Compound & Case & Method & Remark & Area-specific resistance [fΩ m²] & Mean electron reflectance [%] & Ballistic Landauer conductance per unit area [×10¹⁵ S/m²] \\
\hline
Σ49 (9-14)[11-2] symmetric tilt grain boundary in bcc Mo & - & r2SCAN + Landauer transport & this method missed its lab check & 0.853 & 50.9 & 0.5974 \\
bcc W(110)/S/bcc W(110) junction with 3.5 S atoms per nm² & bottom-to-top order, close-packed directions parallel & LAK + Landauer transport & the same calculation in r2SCAN missed its lab check on sharp joins of pure metals; an idealized interface & 0.649 & 31.1 & 0.4797 \\
Σ13 (001) twist grain boundary in fcc Al & - & PBEsol + Landauer transport & the same calculation in r2SCAN missed its lab check & 0.186 & 22.3 & 1.197 \\